DFT results

Q: What does rev-vdW-DF2 give for MoCl* + * → Mo* + Cl* on Mo(110), with * a surface site?
A: The Mo-Cl separation at the saddle point for the dissociating bond is 2.72 angstrom, the imaginary frequency of the transition state (magnitude, rigid slab) is 74 cm⁻¹, the net Bader charge of the adsorbate at the transition state is -0.51 e and the zero-point vibrational energy correction to the forward reaction barrier is -0.01 eV.

Q: What does r2SCAN-D4//ωB97X-D3(BJ) give for the gas-phase dipolar dissociation e⁻ + Bi(OH) → Bi⁺ + OH⁻ + e⁻ (remark: not checked against measurements; an atom's spin-orbit lowering may be too small)?
A: The thermochemical threshold at 0 K is 8.60 eV.

Q: What does ωB97M-V without VV10//ωB97X-D3(BJ) give for gaseous NMe3 (name: trimethylamine)?
A: The permanent dipole moment (PDM) is 0.57 D and the average static electronic dipole polarizability is 7.69 Å^3.

Q: What does DD-r2SCAN give for an oxygen–selenium defect pair (O<sub>i</sub>–Se<sub>Si</sub>) in silicon-I (M<sub>tot</sub> = 1 μ_B at q = +1, M<sub>tot</sub> = 0 μ_B at q = 0)?
A: The mass-weighted lattice relaxation ΔQ between the +1 and 0 charge states is 0.47 amu^½ Å and the ΔR<sub>max</sub> between charge states +1 and 0 is 0.03 angstrom.